DFT results

Crystal  Symmetry  Case  Functional  Remark  Result
orthorhombic intermetallic NbRuCo2  Pmm2  +0.5% [100] uniaxial strain  PBEsol  -  longest Nb–neighbour distance in the first coordination sphere 2.671 angstrom; mean strain normal to the load axis -0.178 %
YNbO4  P21  +2.25% uniaxial strain along [001]  PBEsol  -  longest Nb–neighbour distance in the first coordination sphere 2.188 angstrom; mean strain normal to the load axis -0.458 %
orthorhombic ordered Ta0.5Nb0.5P  Imm2  +1.5% biaxial strain parallel to (001)  r²SCAN  -  longest Nb–neighbour distance in the first coordination sphere 2.563 angstrom; strain perpendicular to the (001) plane -1.305 %
orthorhombic intermetallic NbRu3Al2  Cmmm  +3.6% [001] uniaxial strain  PBEsol  -  longest Nb–neighbour distance in the first coordination sphere 2.656 angstrom; mean strain normal to the load axis -1.021 %
orthorhombic vanadium niobium oxide (VNbO4)  Cmmm  +0.5% biaxial strain parallel to (100)  PBE  -  longest Nb–neighbour distance in the first coordination sphere 2.018 angstrom; strain perpendicular to the (100) plane -0.171 %
monoclinic CNNbTa  Cm  +1.2% [100] uniaxial strain  PBE  -  longest Nb–neighbour distance in the first coordination sphere 2.297 angstrom; mean strain normal to the load axis -0.325 %
TiNb3Ru4  Cmmm  -  PBE  -  longest Nb–neighbour distance in the first coordination sphere 3.356 angstrom
TaNbO5  P21/m  at 8 GPa  PBEsol  -  longest Nb–neighbour distance in the first coordination sphere 2.168 angstrom; relative volume variation -3.708 %
monoclinic potassium lithium niobium oxide (KLiNb2O6)  C2  +1.6% biaxial strain parallel to (001)  r²SCAN  -  longest Nb–neighbour distance in the first coordination sphere 2.116 angstrom
monoclinic As2NbP2Ta  Cm  +2% [001] uniaxial strain  PBEsol  -  longest Nb–neighbour distance in the first coordination sphere 3.285 angstrom; mean strain normal to the load axis -0.514 %
monoclinic ordered Ta0.25Nb0.75P  C2  -3% biaxial strain parallel to (001)  PBEsol  -  longest Nb–neighbour distance in the first coordination sphere 2.541 angstrom; strain perpendicular to the (001) plane 1.343 %
monoclinic C6HfNbTa3Zr  Cm  +2.25% [001] uniaxial strain  r²SCAN  -  longest Nb–neighbour distance in the first coordination sphere 2.318 angstrom; mean strain normal to the load axis -0.475 %
orthorhombic intermetallic Ti2Nb2CoRu3  Fmmm  -0.75% biaxial strain parallel to (100)  PBEsol  doubtful  longest Nb–neighbour distance in the first coordination sphere 2.664 angstrom; strain perpendicular to the (100) plane 1.047 %
orthorhombic intermetallic Ti2NbCo9  Cmmm  +2.4% [100] uniaxial strain  r²SCAN  -  longest Nb–neighbour distance in the first coordination sphere 2.579 angstrom; mean strain normal to the load axis -0.613 %
orthorhombic intermetallic NbMo  Cmmm  under 16 GPa  PBE  -  longest Nb–neighbour distance in the first coordination sphere 2.743 angstrom; relative volume variation -6.316 %
monoclinic ordered Ta0.75Nb0.25C  C2/m  +1% [001] uniaxial strain  r²SCAN  -  longest Nb–neighbour distance in the first coordination sphere 2.263 angstrom; mean strain normal to the load axis -0.240 %
K2SbNbO6  Pmm2  -3% biaxial strain in the (100) plane  PBEsol  -  longest Nb–neighbour distance in the first coordination sphere 2.013 angstrom; strain perpendicular to the (100) plane 1.201 %
orthorhombic niobium tungsten molybdenum silicide (NbWMoSi6)  Fmm2  -1.2% biaxial strain parallel to (001)  r²SCAN  -  longest Nb–neighbour distance in the first coordination sphere 2.647 angstrom; strain perpendicular to the (001) plane 0.359 %
monoclinic niobium titanium oxide (NbTi3O8)  C2/m  -2.4% [100] uniaxial strain  PBE  -  longest Nb–neighbour distance in the first coordination sphere 2.017 angstrom; mean strain normal to the load axis 0.861 %
NbV  Cmmm  -1.2% biaxial strain in the (010) plane  PBE  -  longest Nb–neighbour distance in the first coordination sphere 3.170 angstrom; strain perpendicular to the (010) plane 1.452 %
orthorhombic ordered Ta0.5Nb0.5N  Imm2  +2% [001] uniaxial strain  PBE  -  longest Nb–neighbour distance in the first coordination sphere 2.256 angstrom; mean strain normal to the load axis -0.401 %
NbSn2  Fddd  -1.2% uniaxial strain along [001]  PBEsol  -  longest Nb–neighbour distance in the first coordination sphere 2.940 angstrom; mean strain normal to the load axis 0.310 %
orthorhombic intermetallic Hf3Nb4  Fmm2  -  PBE  -  longest Nb–neighbour distance in the first coordination sphere 3.474 angstrom
monoclinic Cl2NbS2  C2/m  -3.6% [001] uniaxial strain  PBE+D3(BJ)  -  longest Nb–neighbour distance in the first coordination sphere 2.879 angstrom; mean strain normal to the load axis 0.637 %
orthorhombic lead hafnium niobium oxide (Pb3HfNb2O9)  Cmmm  +3% [010] uniaxial strain  PBE  -  longest Nb–neighbour distance in the first coordination sphere 2.069 angstrom; mean strain normal to the load axis -1.105 %
orthorhombic intermetallic TaNb2Ru9  Cmmm  -0.8% biaxial strain parallel to (100)  r²SCAN  -  longest Nb–neighbour distance in the first coordination sphere 2.756 angstrom; strain perpendicular to the (100) plane 0.589 %
monoclinic intermetallic Ta5Nb  P2/m  +0.5% biaxial strain parallel to (001)  r²SCAN  -  longest Nb–neighbour distance in the first coordination sphere 2.879 angstrom; strain perpendicular to the (001) plane -0.542 %
monoclinic ordered NbAs0.25P0.75  C2  +1.5% biaxial strain parallel to (001)  PBE  -  longest Nb–neighbour distance in the first coordination sphere 2.625 angstrom; strain perpendicular to the (001) plane -0.613 %
NbVO5  Cm  +1.6% biaxial strain in the (001) plane  PBEsol  doubtful  longest Nb–neighbour distance in the first coordination sphere 2.145 angstrom
monoclinic tantalum niobium tungsten oxide (Ta2NbWO8)  C2/m  -1.2% biaxial strain parallel to (001)  PBE  -  longest Nb–neighbour distance in the first coordination sphere 2.098 angstrom; strain perpendicular to the (001) plane 1.419 %
orthorhombic ScNbO4 (scandium niobate)  Cmmm  +1.5% [100] uniaxial strain  PBE  -  longest Nb–neighbour distance in the first coordination sphere 2.025 angstrom; mean strain normal to the load axis -0.203 %
orthorhombic ordered Ta0.5Nb0.5Sb  Imm2  -1.6% biaxial strain parallel to (100)  PBEsol  -  longest Nb–neighbour distance in the first coordination sphere 2.777 angstrom; strain perpendicular to the (100) plane 1.968 %